| compound | space group | method | remark | result |
|---|---|---|---|---|
| BiAlK | #11 | r2SCAN | - | mean atomic volume 35.1 Å3/atom |
| TiHfAuO5 | #65 | r²SCAN+U | - | mean atomic volume 12.9 Å3/atom |
| PdNbS3 | #10 | r²SCAN+rVV10 | the magnetic order is undecided | site magnetic moment (max.) 0.08 Bohr magnetons; magnetic polarization J 0.01 T; Fermi-level spin polarization magnitude 21 % |
| AgSbTe3 | R-3m | r²SCAN+rVV10 | - | density ρ 7.17 g/cm^3; energy above the lowest-energy combination of other phases 46 meV/atom; energy of cohesion 2.74 eV per atom; DOS(E_F) 0.49 per eV per atom |